Calculated properties

1. trigonal In<sub>2</sub>CS [#156]: DFT-PBE (remark: doubtful) shear modulus (Hill average) 27.14 GPa, Young's modulus (Hill average) 70.70 GPa, elastic constant C11 117.9 GPa, elastic constant C12 48.48 GPa, elastic constant C13 24.61 GPa, elastic constant C33 109.2 GPa
2. orthorhombic Hf<sub>2</sub>TiC<sub>3</sub> (010) [#65], 6.8 Å thick film: PET-OMat-S (machine-learned potential) surface energy 1.73 J/m²
3. tetragonal TiS<sub>2</sub> [#141]: DFT (LDA) calculated gap between filled and empty levels 0.000 eV
4. half-Heusler TiPtGe [F-43m], neutral Ti vacancy, 24-atom cell, from the pure elements: DFT-PBEsol (remark: doubtful: it includes the strain energy of another functional's geometry) formation energy 4.43 eV